Task: estimate the DFT (PBEsol) result for Ti3NbN4 [I4/mmm].
Answer: electronic density of states near the Fermi level (within about 0.2 eV) 0.426 states/eV per atom, Voigt–Reuss–Hill shear modulus 192.2 GPa, Young's modulus E in the Hill approximation 477.9 GPa, C11 677.3 GPa, C12 124.5 GPa and C13 127.7 GPa

Q: What does HISS give for CrB-type vanadium monoboride [Cmcm, #63] (-1.6% [010] uniaxial strain)?
A: The electronic density of states near the Fermi level (within about 0.2 eV) is 0.186 states/eV per atom, the average Fermi velocity is 4.871 10⁵ m/s, the E_strained − E_unstrained is 5.299 meV atom⁻¹ and the axial stress under uniaxial loading (tensile positive) is -12.44 GPa.

Q: What does WC give for LuMo5 [P4/mmm, #123] (+1% [100] uniaxial strain)?
A: The electronic density of states near the Fermi level (within about 0.2 eV) is 0.769 states/eV per atom.

Q: What does DFT (LDA) give for ZrRh [Pnma, #62]?
A: The electronic density of states near the Fermi level (within about 0.2 eV) is 0.547 states/eV per atom.

Task: estimate the DFT (r2SCAN) result for Mg2LuZn4 [I4/mmm].
Answer: electronic density of states near the Fermi level (within about 0.2 eV) 0.305 states/eV per atom

Q: What does DFT (PBEsol) give for Zr2TiAu [P4/mmm] (+1.6% biaxial strain in the (100) plane)?
A: The electronic density of states near the Fermi level (within about 0.2 eV) is 0.885 states/eV per atom, the E_strained − E_unstrained is 5.473 meV atom⁻¹ and the mean in-plane stress (negative in compression) is 2.864 GPa.

Task: estimate the DFT (PBEsol) result for BaCu4As2 [Cmmm, #65].
Answer: electronic density of states near the Fermi level (within about 0.2 eV) 0.381 states/eV per atom

Task: estimate the r2SCAN+rVV10 result for MoRu2Al [P4/mmm].
Answer: electronic density of states near the Fermi level (within about 0.2 eV) 0.551 states/eV per atom and average Fermi velocity 5.155 10⁵ m/s

Q: What does HSE12s give for Ti3Mo3Ge2Si [P-62m]?
A: The electronic density of states near the Fermi level (within about 0.2 eV) is 0.539 states/eV per atom.

Q: What does hybrid DFT (HSE06) give for Lu2RhNi [P4/mmm] (remark: doubtful)?
A: The electronic density of states near the Fermi level (within about 0.2 eV) is 0.369 states/eV per atom.

Q: What does PBEsol+SOC give for Hf2TiMnAl3 [P6mm] (-2% uniaxial strain along [11-20])?
A: The electronic density of states near the Fermi level (within about 0.2 eV) is 0.777 states/eV per atom, the largest on-site spin moment is 2.364 μB and the largest orbital moment magnitude on any atom is 0.026 μB.

Q: What does HISS give for WGeSi [C2/c]?
A: The electronic density of states near the Fermi level (within about 0.2 eV) is 0.264 states/eV per atom.

Task: estimate the SCAN+rVV10 result for ZrSnS2Te2 [P3m1, #156].
Answer: electronic density of states near the Fermi level (within about 0.2 eV) 0.204 states/eV per atom

Q: What does MVS give for B2 cobalt monosilicide ((001) biaxial strain, ε = -1.5%)?
A: The electronic density of states near the Fermi level (within about 0.2 eV) is 0.561 states/eV per atom, the average Fermi velocity is 2.752 10⁵ m/s, the spin polarisation of the electronic states near the Fermi level is -61.86 % and the largest on-site spin moment is 0.764 μB.

Task: estimate the DFT (LDA) result for 1T-palladium diselenide [P-3m1, #164] ([0001]–[1-100] shear strain: +1.5%).
Answer: electronic density of states near the Fermi level (within about 0.2 eV) 0.413 states/eV per atom, average Fermi velocity 5.147 10⁵ m/s, E_strained − E_unstrained 0.387 meV atom⁻¹ and shear stress component 0.519 GPa

Task: estimate the r2SCAN+D3(BJ)-ATM result for YVCu2Te4 [P2/m, #10].
Answer: electronic density of states near the Fermi level (within about 0.2 eV) 0.503 states/eV per atom, spin polarisation of the electronic states near the Fermi level 69.03 % and largest on-site spin moment 2.500 μB

Task: estimate the DFT (PBEsol) result for PtAu2Zn [P4/mmm, #123].
Answer: electronic density of states near the Fermi level (within about 0.2 eV) 0.166 states/eV per atom, average Fermi velocity 7.638 10⁵ m/s, Voigt–Reuss–Hill shear modulus 59.79 GPa, Young's modulus E in the Hill approximation 162.3 GPa, C11 247.8 GPa and C12 154.1 GPa

Task: estimate the DFT (PBEsol) result for HfSi4C5 [Cm].
Answer: electronic density of states near the Fermi level (within about 0.2 eV) 0.259 states/eV per atom

Q: What does AM05 give for Al2AsSb [P4/nmm, #129] (remark: doubtful)?
A: The electronic density of states near the Fermi level (within about 0.2 eV) is 0.364 states/eV per atom.

Q: What does r2SCAN+D3(BJ) give for Ti2S3Te [P3m1, #156]?
A: The electronic density of states near the Fermi level (within about 0.2 eV) is 0.327 states/eV per atom.

Q: What does BEEF-vdW give for Mg3Au2Ag [P4/mmm, #123] (in the unit cell of Mg3Ir2Ag)?
A: The electronic density of states near the Fermi level (within about 0.2 eV) is 0.264 states/eV per atom.

Task: estimate the r2SCAN+rVV10 result for LuPt [Cmcm, #63] (in the unit cell of YPt).
Answer: electronic density of states near the Fermi level (within about 0.2 eV) 0.603 states/eV per atom and average Fermi velocity 5.226 10⁵ m/s

Task: estimate the GAM result for Ti3Al5 [Cmmm].
Answer: electronic density of states near the Fermi level (within about 0.2 eV) 0.686 states/eV per atom

Task: estimate the BEEF-vdW result for NbPd2 [Cmcm, #63].
Answer: electronic density of states near the Fermi level (within about 0.2 eV) 0.875 states/eV per atom